r2SCAN+rVV10 gives TaRu(111) [P4/mmm] deposited on Au2O3(110) [Fdd2] a shortest distance across of 1.80 Å and an interface dipole of -2.40 eV.

r2SCAN+rVV10 gives P-3m1 Sb2Te(0001) on Cmcm TlI(001) a shortest distance across of 3.49 Å and an interface dipole of 0.05 eV.

r2SCAN+rVV10 gives Zr2Ni(110) [I4/mcm] deposited on TiS2(0001) [P-3m1] a shortest distance across of 2.48 Å and an interface dipole of -2.42 eV.

r2SCAN+rVV10 predicts that I4/mmm SrO2(001) on P43212 Y2Ge2O7(001) has a shortest distance across of 2.27 Å.

r2SCAN+rVV10 predicts that Pm-3m CoGa(110) on Pm-3m Mg3NF3(100) has a shortest distance across of 2.21 Å and an interface dipole of 1.85 eV.

r2SCAN+rVV10 predicts that Pb(100) [Fm-3m] deposited on Zr3GeO8(001) [I-42m] has a shortest distance across of 2.77 Å and an interface dipole of 0.06 eV.

r2SCAN+rVV10 predicts that Cmcm HfTe5(021) on Cmc21 Ge2ON2(100) has a shortest distance across of 2.05 Å and an interface dipole of -3.05 eV.

r2SCAN+rVV10 gives PbI2(0001) [P63mc] [4H polytype] deposited on LaAlO3(01-12) [R-3c] a shortest distance across of 2.88 Å.